According to LDA, Hg₆S₂Se₃Te [#156] (ε_biax = +1% in the (0001) plane) has a strain-induced change in total energy of 1.554 meV atom⁻¹ and a mean biaxial stress (tension positive) of 0.893 GPa.

According to r²SCAN, CuGaSiO₄ [#9] (ε_biax = +1% in the (001) plane) has a strain-induced change in total energy of 1.253 meV atom⁻¹ and a mean biaxial stress (tension positive) of 1.748 GPa.